Calculated properties

Compound	Space group	Case	Method	Remark	Result
PbSrGe<sub>2</sub>O<sub>6</sub>	Fm-3m, cubic	uniaxially strained by +0.75% along [111]	r2SCAN meta-GGA	-	strain energy per atom 0.609 meV/atom; tension-positive uniaxial stress 2.746 GPa
AgCa<sub>2</sub>LiCl<sub>6</sub>	R3, rhombohedral	at p = 0.5 GPa	HSE06 hybrid DFT	-	length of lattice vector a 6.785 Å; unit cell dimension c 18.51 Å; density 2.752 g/cm³; mean nearest-neighbour distance 2.613 Å; min. Ag–1NN distance 2.651 Å; largest Ag–ligand distance in the first coordination shell 2.969 Å
Ga<sub>6</sub>Mn<sub>5</sub>	Immm, orthorhombic	-	MACE-MPA-0 (machine-learned potential)	-	K<sub>0</sub> 86 GPa
Cr<sub>2</sub>V<sub>5</sub>Ti	I4/mmm, tetragonal	-	DFT-LDA	-	average volume per atom 12.4 A^3/atom
Hg<sub>2</sub>Pd<sub>4</sub>Mg<sub>3</sub>	P-3m1, trigonal	-	optB86b-vdW	doubtful: it includes the strain energy of another functional's geometry	heat of formation -0.46 eV per atom
TaBa<sub>5</sub>Sb<sub>3</sub>O<sub>15</sub>	P3m1, trigonal	-	mBJ	-	calculated E<sub>gap</sub> 2.22 eV
TlSnAgS<sub>3</sub>	Cmcm, orthorhombic	under biaxial strain of +1.6% in the (001) plane	DFT-LDA	-	median optical transition energy 2.997 eV
strontium dioxide (SrO<sub>2</sub>)	Pnma, orthorhombic	under biaxial strain of +0.5% in the (010) plane	HSE06 hybrid DFT	-	calculated E<sub>gap</sub> 4.45 eV
Mn3Co4Pb	P4/mmm	-	r2SCAN meta-GGA	-	average volume per atom 12.9 A^3/atom
Mo<sub>3</sub>Ti<sub>4</sub>	Cm, monoclinic	at p = 5 GPa	r2SCAN meta-GGA	-	length of lattice vector a 9.938 Å; lattice constant b 3.147 Å; unit cell dimension c 7.109 Å; density 7.251 g/cm³; mean nearest-neighbour distance 2.634 Å; min. Mo–1NN distance 2.568 Å
AlScTe<sub>3</sub>	Cmc2<sub>1</sub>, orthorhombic	-	r2SCAN+D3(BJ)	-	conduction-band effective mass 0.59 m₀
AgZnCdTlS4	Aem2	-	r2SCAN meta-GGA	-	conduction-band effective mass 0.11 m₀
GaB2P2Sb	P3m1	-	PET-OMAD-S (machine-learned potential)	-	average volume per atom 16.3 A^3/atom
Zn<sub>2</sub>Ni<sub>9</sub>Fe	P4/mmm, tetragonal	under biaxial strain of -3% in the (001) plane	DFT (PBEsol)	-	net magnetization 0.49 μB per atom
ordered MgMnS<sub>1.5</sub>Se<sub>0.5</sub>	Cm, monoclinic	+3% [001] uniaxial strain, lateral dimensions fixed	DFT (PBEsol)	-	harmonic average of the effective mass of holes over crystal directions 1.149 m₀; highest spin moment of any atom 4.126 Bohr magnetons; strain energy per atom 5.187 meV/atom; tension-positive uniaxial stress 2.603 GPa
Ba<sub>3</sub>AsClBr<sub>2</sub>	P4/mmm, tetragonal	-	r2SCAN meta-GGA	-	conduction-band effective mass 0.41 m₀
AuPd<sub>2</sub>Pt	P4/mmm, tetragonal	-	EAM (force field)	-	K<sub>0</sub> 205 GPa
ZrKCs<sub>2</sub>OF<sub>5</sub>	I4mm, tetragonal	-	DFT (PBEsol)	-	average volume per atom 19.8 A^3/atom
Hf<sub>5</sub>C<sub>4</sub>N	R-3m, rhombohedral	-	DFT (PBEsol)	-	stiffness matrix element C33 494.4 GPa; stiffness matrix element C44 207.1 GPa; ν<sub>VRH</sub> 0.190; v<sub>L</sub> (polycrystal) 6.287 km s⁻¹; polycrystalline shear wave velocity 3.891 km s⁻¹; Θ<sub>D</sub> (elastic) 556.6 K
C<sub>7</sub>H<sub>6</sub>N<sub>2</sub>	P2<sub>1</sub>, monoclinic	at p = 1 GPa	HSE06+D3	-	length of lattice vector a 7.288 Å; lattice constant b 5.579 Å; unit cell dimension c 7.533 Å; density 1.468 g/cm³; mean nearest-neighbour distance 1.129 Å; min. N–1NN distance 1.027 Å
ordered TiV<sub>2</sub>Mo<sub>0.5</sub>W<sub>0.5</sub>C<sub>2</sub>	Cm, monoclinic	-	HISS+SOC	-	calculated E<sub>gap</sub> 0.00 eV
C<sub>7</sub>H<sub>6</sub>Cl<sub>4</sub>N<sub>2</sub>O<sub>2</sub>	Cc, monoclinic	at p = 2 GPa	DFT-LDA	-	harmonic average of the effective mass of holes over crystal directions 4.778 m₀
Ba<sub>2</sub>NaO<sub>6</sub>At	Fm-3m, cubic	uniaxially strained by -3.6% along [001]	PET-MAD-S 1.6 (machine-learned potential)	-	average volume per atom 15.0 A^3/atom
GaIn<sub>2</sub>As<sub>3</sub>	C2/m, monoclinic	under biaxial strain of +2% in the (001) plane	DFT (PBEsol)	-	length of lattice vector a 5.784 Å; lattice constant b 5.653 Å; unit cell dimension c 16.45 Å; density 6.471 g/cm³; mean nearest-neighbour distance 2.658 Å; min. Ga–1NN distance 2.699 Å